Computed values

gaseous GeMe, name: methylgermanium; ωB97X-D3(BJ); Hirshfeld charge q(Ge): 0.14 e; net Hirshfeld charge on the Me ligand: -0.14 e; Hirshfeld atomic spin population of germanium: 0.91; net Hirshfeld spin population (α − β) on Me: 0.09
alpha-quartz silicon dioxide, (Al_Si + F_O) complex, charge -1, spin 1/2, about C1 symmetry, nucleus: O with 1 Si at 1.58 Å and 1 Al at 1.73 Å, 3.31 Å from the atom with the most spin; hybrid DFT (HSE06) (remark: this charge is never the stable one); l = 1 component of the spin population in the atom's PAW sphere: 0.012 electrons
dissociation of adsorbed HN(CH3)2 into adsorbed CH3NHCH2 and H on W(110); r2SCAN+rVV10//rev-vdW-DF2 (remark: not checked against measurements); energy change of the surface reaction, each species adsorbed on its own: -0.94 eV
CCC on Mo(111); RPBE//rev-vdW-DF2 (remark: the same calculation in rev-vdW-DF2 missed its lab check; some starts fell apart, so it may be short-lived); formation energy relative to CH4(g) and H2(g): 4.74 eV
bare NiAl(110), surface Al atom (bonded to 6 Ni and 2 Al, and to O of the adsorbate; 0.2 Å above the adsorbate-free surface's top heavy atom) beside intact adsorbed hexafluoroacetylacetone (enol), coverage 1.08 per nm²; PBEsol ΔSCF on r2SCAN+rVV10 geometries (remark: its lab check passed, but had no case like this; its calibration, in a metal, may not carry over); binding energy E_b of the aluminum 2p3/2 level with respect to the Fermi energy after calibration to one experimental line: 72.88 eV
isolated Ru⁰–Ru⁰ atom pair, lowest electronic state found, head-on collision, by centre-of-mass energy; scalar-relativistic CCSD(T) (remark: not checked against measurements; less sure, as one determinant describes the pair poorly); internuclear separation at closest approach for E = 10 eV: 1.484 angstrom; internuclear separation at closest approach for E = 30 eV: 1.330 angstrom; internuclear separation at closest approach for E = 3000 eV: 0.4877 angstrom
aluminium nitride (AlN), Cl_i defect; r2SCAN with HSE06 band edges (remark: a lower state may be missing; not converged with the cell's size; such peaks were too low in GaN); E_em (radiative h⁺ capture, initial charge -1): 2.15 eV
Ir growth on Ir(211) by thermal ALD with alternating Ir(C2H4)2Cp and N2H4 pulses, doses: 10 Pa for 2 s then 100 Pa for 10 s, with 5 s purges; a mean-field microkinetic model on rev-vdW-DF2 (worse than guessing on published processes) (remark: this model missed its lab check; every site acts as a step edge in the model; the precursor already loosens a ligand as it lands; the model has no sink for the precursor's carbon, so any that stays limits growth; self-limited growth); net growth per cycle (GPC) of Ir at 400 °C: 2.1 atoms/nm²
amorphous Si3N4 with 4.3 NH2 and 4.3 NH per nm², reaction Hf(NEtMe)4 → HfC12H32N4* (in which the surface's N-Si bond parts; Hf(NEtMe)4 = tetrakis(ethylmethylamido)hafnium), 2.33 nm² cell; optB88-vdW//r2SCAN+rVV10 (remark: not checked against measurements; its edge-sharing tetrahedra may be unusually reactive; one patch of a glass that a learned potential made; other bonds change too; the slab has a lower form); reaction energy from the separated reactants to the adsorbed products, with the surface annealed: -2.22 eV
amorphous In-Ga-Zn-O (In:Ga:Zn = 5:1:6), O atom (of a hydroxyl; neighbours Zn at 2.07 Å (which has 4 O), Zn at 2.11 Å (4 O), In at 2.23 Å (5 O); H at 0.992 Å; 0.99 Å from the defect) at interstitial H (charge -1; as a hydroxyl; nearest metals Zn at 2.1 Å, In at 2.4 Å, Zn at 2.5 Å, Zn at 2.6 Å and Zn at 2.9 Å); r2SCAN ΔSCF (remark: a learned potential made the glass; the structure isn't a minimum in HSE06; it may ionize in a larger cell; metals trap two of the electrons, and in HSE06 such forms are almost never as stable as charge +1; includes a lasting rearrangement of the glass; without the cell's charged background, about 0.2 eV higher per unit of positive charge); O 1s core-level shift (CLS) from the mean O binding energy in the pristine film: 1.82 eV
gaseous triethylgallium (GaEt3), Ga atom (bonded to 3 C), isolated molecule; RPBE ΔSCF on r2SCAN+rVV10 geometries (remark: its lab check passed, but lacked some of these elements; its calibration, in a metal, may not carry over); Ga 2p3/2 BE (vs. E_vac, one-point calibration to experiment): 1122.61 eV
amorphous MoO3 surface bearing 4.1 OH groups per square nanometer, a model of the native oxide on Mo metal, MoO2Cl2 adsorbed on a full inhibitor layer of butylphosphonic acid (bound by BuPO3H2 + OH* → PC4H10O3* + H2O; 3.4 per nm²), less one molecule per cell,, 1.46 nm² cell; ωB97M-V//r2SCAN+rVV10 (remark: not checked against measurements; one patch of a glass that a learned potential made; the reference layer relaxed to a lower form); non-dissociative adsorption energy (negative if bound): -0.76 eV